Ti_2 cluster supported on a MoSe2 monolayer, lowest-energy isomer identified, without surface reaction by r²SCAN+rVV10 (remark: this method missed its lab check) => −E_form per atom of the adsorbed cluster, relative to isolated adatoms (positive = stable) 0.40 eV, energy required to detach a single atom from the cluster onto the bare surface as an isolated adatom 0.80 eV, excess energy per atom relative to the bulk metal 2.51 eV, mean adsorption energy per atom relative to free atoms (positive = exothermic) 2.37 eV
Zn ad-cluster of 5 atoms on Al(111), lowest-energy isomer identified, without surface reaction by r²SCAN+rVV10 (remark: this method missed its lab check; a larger cell may hold a lower, longer shape) => −E_form per atom of the adsorbed cluster, relative to isolated adatoms (positive = stable) 0.39 eV, energy required to detach a single atom from the cluster onto the bare surface as an isolated adatom 0.54 eV, excess energy per atom relative to the bulk metal 0.34 eV, mean adsorption energy per atom relative to free atoms (positive = exothermic) 1.35 eV, binding energy relative to separate adsorbed clusters of 3 and 2 atoms (positive if bound) 0.74 eV
Nb_6 on clean rutile TiO2(110), lowest-energy isomer identified, without surface reaction by HSE06+D3(BJ)//r²SCAN+rVV10 (remark: the same calculation in r2SCAN+rVV10 missed its lab check; rests on an intact structure that is metastable against reacting with the surface; the program warned about an electronic state; depends on the slab's thickness) => −E_form per atom of the adsorbed cluster, relative to isolated adatoms (positive = stable) 1.24 eV, mean adsorption energy per atom relative to free atoms (positive = exothermic) 5.43 eV, binding energy relative to separate adsorbed clusters of 4 and 2 atoms (positive if bound) 0.82 eV
W_5 on clean RuAl(110), lowest-energy isomer identified, without surface reaction by PBEsol (remark: the same calculation in r2SCAN+rVV10 missed its lab check) => −E_form per atom of the adsorbed cluster, relative to isolated adatoms (positive = stable) 0.45 eV, energy required to detach a single atom from the cluster onto the bare surface as an isolated adatom 1.21 eV, excess energy per atom relative to the bulk metal 1.50 eV, mean adsorption energy per atom relative to free atoms (positive = exothermic) 7.64 eV, binding energy relative to separate adsorbed clusters of 3 and 2 atoms (positive if bound) 1.58 eV
Ru3 supported on H-capped Si(111), with a single H atom per top-layer Si atom, putative ground state, reactive adsorption included by rev-vdW-DF2 (remark: the same calculation in r2SCAN+rVV10 missed its lab check; an atom lies within the surface; the lowest form lies wholly beneath the top layer; it reacts with the surface, and a lower structure may well be missing) => −E_form per atom of the adsorbed cluster, relative to isolated adatoms (positive = stable) 0.72 eV
Zn_2 on clean C54 TiSi2(001), putative ground state, reactive adsorption included by PBEsol (remark: the same calculation in r2SCAN+rVV10 missed its lab check; may include a change of the surface itself; it reacts with the surface, and a lower structure may well be missing; the thin slab distorts; the surface is metastable, as it has a lower form) => −E_form per atom of the adsorbed cluster, relative to isolated adatoms (positive = stable) -0.21 eV
Sn_6 on clean ZrN(100), lowest-energy isomer identified, without surface reaction by RPBE (remark: the same calculation in r2SCAN+rVV10 missed its lab check; the flat form isn't level) => −E_form per atom of the adsorbed cluster, relative to isolated adatoms (positive = stable) -0.11 eV, mean adsorption energy per atom relative to free atoms (positive = exothermic) 2.74 eV, binding energy relative to separate adsorbed clusters of 4 and 2 atoms (positive if bound) -0.14 eV, binding energy relative to separate adsorbed clusters of 3 and 3 atoms (positive if bound) -0.20 eV
a 6-atom Co cluster on hydroxylated monoclinic HfO2(-111), with 2.3 terminal OH and 2.3 bridging OH per nm², lowest form found, unreacted with the surface by rev-vdW-DF2 (remark: the same calculation in r2SCAN+rVV10 missed its lab check; rests on an intact structure that is metastable against reacting with the surface) => −E_form per atom of the adsorbed cluster, relative to isolated adatoms (positive = stable) 0.90 eV, energy required to detach a single atom from the cluster onto the bare surface as an isolated adatom 1.18 eV, excess energy per atom relative to the bulk metal 1.86 eV, mean adsorption energy per atom relative to free atoms (positive = exothermic) 3.31 eV, binding energy relative to separate adsorbed clusters of 4 and 2 atoms (positive if bound) 1.81 eV, binding energy relative to separate adsorbed clusters of 3 and 3 atoms (positive if bound) 1.61 eV
a 2-atom Fe cluster on bare AlN(10-10), lowest form found, unreacted with the surface by PBEsol (remark: the same calculation in r2SCAN+rVV10 missed its lab check) => −E_form per atom of the adsorbed cluster, relative to isolated adatoms (positive = stable) 0.76 eV, energy required to detach a single atom from the cluster onto the bare surface as an isolated adatom 1.52 eV, excess energy per atom relative to the bulk metal 1.94 eV, mean adsorption energy per atom relative to free atoms (positive = exothermic) 3.72 eV
graphene-supported W_6 cluster, lowest-energy isomer identified, without surface reaction by rev-vdW-DF2 (remark: the same calculation in r2SCAN+rVV10 missed its lab check) => −E_form per atom of the adsorbed cluster, relative to isolated adatoms (positive = stable) 4.65 eV, energy required to detach a single atom from the cluster onto the bare surface as an isolated adatom 6.16 eV, excess energy per atom relative to the bulk metal 3.38 eV, mean adsorption energy per atom relative to free atoms (positive = exothermic) 5.35 eV, binding energy relative to separate adsorbed clusters of 4 and 2 atoms (positive if bound) 6.92 eV, binding energy relative to separate adsorbed clusters of 3 and 3 atoms (positive if bound) 7.45 eV
a 5-atom W cluster on bare GaN(10-10), lowest form found, unreacted with the surface by PBEsol (remark: the same calculation in r2SCAN+rVV10 missed its lab check; the intact adatom is only metastable; a larger cell may hold a lower, longer shape; rests on an intact structure that is metastable against reacting with the surface) => −E_form per atom of the adsorbed cluster, relative to isolated adatoms (positive = stable) 1.52 eV, energy required to detach a single atom from the cluster onto the bare surface as an isolated adatom 2.34 eV
a 4-atom Mg cluster on Ru(0001), with a full layer of H in fcc hollows, lowest form found, unreacted with the surface by PBEsol (remark: the same calculation in r2SCAN+rVV10 missed its lab check) => −E_form per atom of the adsorbed cluster, relative to isolated adatoms (positive = stable) 0.16 eV, energy required to detach a single atom from the cluster onto the bare surface as an isolated adatom 0.00 eV, excess energy per atom relative to the bulk metal 0.02 eV, mean adsorption energy per atom relative to free atoms (positive = exothermic) 1.70 eV, binding energy relative to separate adsorbed clusters of 2 and 2 atoms (positive if bound) 0.38 eV
Mg_6 cluster supported on a MoTe2 monolayer, lowest-energy isomer identified, without surface reaction by HSE06+D3(BJ)//r²SCAN+rVV10 (remark: the same calculation in r2SCAN+rVV10 missed its lab check; the program warned about an electronic state) => −E_form per atom of the adsorbed cluster, relative to isolated adatoms (positive = stable) 0.50 eV, mean adsorption energy per atom relative to free atoms (positive = exothermic) 0.98 eV, binding energy relative to separate adsorbed clusters of 4 and 2 atoms (positive if bound) 0.91 eV
Ta ad-cluster of 3 atoms on Pt(111), lowest-energy isomer identified, without surface reaction by RPBE (remark: the same calculation in r2SCAN+rVV10 missed its lab check; rests on an intact structure that is metastable against reacting with the surface) => −E_form per atom of the adsorbed cluster, relative to isolated adatoms (positive = stable) -0.57 eV, energy required to detach a single atom from the cluster onto the bare surface as an isolated adatom -0.76 eV, excess energy per atom relative to the bulk metal 0.58 eV, mean adsorption energy per atom relative to free atoms (positive = exothermic) 6.89 eV
Mg_3 on clean NiAl(110), lowest-energy isomer identified, without surface reaction by r²SCAN+rVV10 (remark: this method missed its lab check) => −E_form per atom of the adsorbed cluster, relative to isolated adatoms (positive = stable) -0.02 eV, energy required to detach a single atom from the cluster onto the bare surface as an isolated adatom 0.00 eV, excess energy per atom relative to the bulk metal -0.21 eV, mean adsorption energy per atom relative to free atoms (positive = exothermic) 2.03 eV
Nb_6 cluster on the bare CoSi2(111) surface, Si-Co-Si trilayer termination, lowest-energy isomer identified, without surface reaction by r²SCAN+rVV10 (remark: this method missed its lab check; a larger cell may hold a lower, longer shape) => −E_form per atom of the adsorbed cluster, relative to isolated adatoms (positive = stable) -1.09 eV, excess energy per atom relative to the bulk metal 0.31 eV, mean adsorption energy per atom relative to free atoms (positive = exothermic) 6.45 eV
Mg_6 supported on bare W2N(001) with the tetragonal β-Mo2N structure, lowest-energy isomer identified, without surface reaction by r²SCAN+rVV10 (remark: this method missed its lab check; a larger cell may hold a lower, longer shape; the program warned about an electronic state; the slab's magnetism may be an artefact; the surface is metastable, as it has a lower form) => −E_form per atom of the adsorbed cluster, relative to isolated adatoms (positive = stable) 0.31 eV, energy required to detach a single atom from the cluster onto the bare surface as an isolated adatom 0.31 eV, excess energy per atom relative to the bulk metal -0.70 eV, mean adsorption energy per atom relative to free atoms (positive = exothermic) 2.52 eV, binding energy relative to separate adsorbed clusters of 4 and 2 atoms (positive if bound) 0.30 eV, binding energy relative to separate adsorbed clusters of 3 and 3 atoms (positive if bound) 0.60 eV
a 6-atom Sb cluster on β-Si3N4(10-10) with 4.5 NH2 and 4.5 NH per nm², lowest form found, unreacted with the surface by rev-vdW-DF2 (remark: the same calculation in r2SCAN+rVV10 missed its lab check) => −E_form per atom of the adsorbed cluster, relative to isolated adatoms (positive = stable) 1.95 eV, energy required to detach a single atom from the cluster onto the bare surface as an isolated adatom 2.45 eV, mean adsorption energy per atom relative to free atoms (positive = exothermic) 2.52 eV, binding energy relative to separate adsorbed clusters of 4 and 2 atoms (positive if bound) 0.73 eV, binding energy relative to separate adsorbed clusters of 3 and 3 atoms (positive if bound) 1.44 eV
Nb_2 on unpassivated Ge(100) p(2×2) (buckled-dimer reconstruction), lowest-energy isomer identified, without surface reaction by PBEsol (remark: the same calculation in r2SCAN+rVV10 missed its lab check; may include a change of the surface itself; rests on an intact structure that is metastable against reacting with the surface) => −E_form per atom of the adsorbed cluster, relative to isolated adatoms (positive = stable) -0.16 eV, energy required to detach a single atom from the cluster onto the bare surface as an isolated adatom -0.32 eV, excess energy per atom relative to the bulk metal 1.35 eV
Re ad-cluster of 2 atoms on Cu(111), lowest-energy isomer identified, without surface reaction by RPBE (remark: the same calculation in r2SCAN+rVV10 missed its lab check) => −E_form per atom of the adsorbed cluster, relative to isolated adatoms (positive = stable) 1.36 eV, energy required to detach a single atom from the cluster onto the bare surface as an isolated adatom 2.72 eV, excess energy per atom relative to the bulk metal 3.40 eV, mean adsorption energy per atom relative to free atoms (positive = exothermic) 3.64 eV
3-atom Pt cluster on TiN(111) terminated by a complete F layer at the positions of the next N layer, putative ground state, reactive adsorption included by RPBE (remark: the same calculation in r2SCAN+rVV10 missed its lab check; it reacts with the surface, and a lower structure may well be missing; an idealized termination) => −E_form per atom of the adsorbed cluster, relative to isolated adatoms (positive = stable) 1.60 eV, excess energy per atom relative to the bulk metal 0.66 eV
a 5-atom Nb cluster on bare cubic TaN(100), distorted, lowest form found, unreacted with the surface by PBEsol (remark: the same calculation in r2SCAN+rVV10 missed its lab check; rests on an intact structure that is metastable against reacting with the surface; a soft, vacancy-free slab, unlike the real crystal) => −E_form per atom of the adsorbed cluster, relative to isolated adatoms (positive = stable) 1.58 eV, energy required to detach a single atom from the cluster onto the bare surface as an isolated adatom 1.47 eV, excess energy per atom relative to the bulk metal 1.14 eV, binding energy relative to separate adsorbed clusters of 3 and 2 atoms (positive if bound) 2.24 eV
Mg ad-cluster of 2 atoms on Co(0001), lowest-energy isomer identified, without surface reaction by r²SCAN+rVV10 (remark: this method missed its lab check) => −E_form per atom of the adsorbed cluster, relative to isolated adatoms (positive = stable) -0.05 eV, energy required to detach a single atom from the cluster onto the bare surface as an isolated adatom -0.10 eV, excess energy per atom relative to the bulk metal -0.47 eV, mean adsorption energy per atom relative to free atoms (positive = exothermic) 2.29 eV
Pd_2 on Mo(110)-(2×1)-O (0.5 ML, threefold hollow sites), putative ground state, reactive adsorption included by RPBE (remark: the same calculation in r2SCAN+rVV10 missed its lab check; may include a change of the surface itself; it reacts with the surface, and a lower structure may well be missing) => −E_form per atom of the adsorbed cluster, relative to isolated adatoms (positive = stable) 0.22 eV, mean adsorption energy per atom relative to free atoms (positive = exothermic) 3.02 eV